Crystal	System	Functional	Remark	Detachment energy of chlorine as a free atom when the Fermi level lies at the valence band edge of amorphous InGaZnO4 [eV]	Binding energy of Cl relative to a free Cl atom (positive if bound), Fermi level at midgap of amorphous InGaZnO4 [eV]
V_O + Cl near the interface of a-SiO2 on a-InGaZnO4	z = 3.3 Å into amorphous InGaZnO4, with z = 0 at interface 1	HISS	one site in one model; includes a wider rearrangement of the stack; a lower structure may be missing; not checked against measurements	-0.89	0.88